At the DFT (r2SCAN) level, CsLuSTe (R3m, No. 160) shows a low-frequency dielectric constant of 12.4.
At the DFT (r2SCAN) level, Bi2GaO4F (C2/m, No. 12) shows a low-frequency dielectric constant of 91.8.
According to DFT-PBEsol, GaPS2Se2 (C2, No. 5) has a low-frequency dielectric constant of 10.0.
At the DFT-PBEsol level, Ca6ZrSe2S6 (Fm-3m) shows a low-frequency dielectric constant of 13.4.
According to DFT-PBEsol, K2AgRhF6 (Fm-3m, No. 225) has a low-frequency dielectric constant of 18.5.
At the DFT (r2SCAN) level, BeZn2Se3 (Imm2) shows a low-frequency dielectric constant of 8.9.
At the DFT-PBEsol level, HfZr3O8 (Pm, No. 6) shows a low-frequency dielectric constant of 26.9.
At the DFT (r2SCAN) level, K2NaLiZn2O4 (Cm, No. 8) shows a low-frequency dielectric constant of 10.3.